Computed values

Mg3Pb4S7 (space group R-3m)
functional: PET-MAD-S 1.6 (machine-learned potential)
remark: without LO-TO splitting
maximum zone-center phonon frequency (no LO-TO splitting): 329 cm⁻¹

TiGeO4 (space group I-4m2, no. 119), -1.2% equibiaxial strain in (110)
functional: rigid-ion Morse (force field)
remark: without LO-TO splitting
maximum zone-center phonon frequency (no LO-TO splitting): 836 cm⁻¹

TiGaSi (space group Cmcm), at 12 GPa
functional: PET-OMat-S (machine-learned potential)
remark: without LO-TO splitting
maximum zone-center phonon frequency (no LO-TO splitting): 439 cm⁻¹

ordered In0.6Al0.4Sb0.2As0.8 (space group R3m, no. 160)
functional: PBEsol
remark: without LO-TO splitting
maximum zone-center phonon frequency (no LO-TO splitting): 347 cm⁻¹

ordered ZnS0.25Se0.75 (space group P3m1, no. 156), 6 GPa
functional: PBEsol
remark: without LO-TO splitting
maximum zone-center phonon frequency (no LO-TO splitting): 346 cm⁻¹

TiCo2Ga (space group Fm-3m), +4.5% biaxial strain in the (001) plane
functional: SevenNet-l3i5 (machine-learned potential)
remark: without LO-TO splitting
maximum zone-center phonon frequency (no LO-TO splitting): 195 cm⁻¹

ordered Mo0.5W0.5SiC2 (space group P3m1, no. 156)
functional: HSE06
remark: without LO-TO splitting
maximum zone-center phonon frequency (no LO-TO splitting): 840 cm⁻¹

PbSi3Ge4 (space group R3m, no. 160)
functional: PET-MAD-S 1.6 (machine-learned potential)
remark: without LO-TO splitting
maximum zone-center phonon frequency (no LO-TO splitting): 398 cm⁻¹